DFT results

compound & space group & method & shear modulus (Hill average) [GPa] & Young's modulus (Hill average) [GPa] & elastic constant C11 [GPa] & elastic constant C12 [GPa] & elastic constant C13 [GPa] & elastic constant C33 [GPa] \\
\hline
KGeSb & P6_3mc & MACE-MPA-0 (machine-learned potential) & 16.70 & 42.58 & 59.10 & 21.98 & 18.13 & 50.09 \\